Computed values

We ran r2SCAN on HSE06 geometries on the point defect Hg_Sn in tetragonal rutile O2Sn (charge +1, spin 1/2, about C2h symmetry) and found that its integrated spin density summed over all Hg sites is 0.17 electrons, its integrated spin density summed over all O sites is 0.84 electrons and its integrated spin density summed over all Sn sites is -0.01 electrons.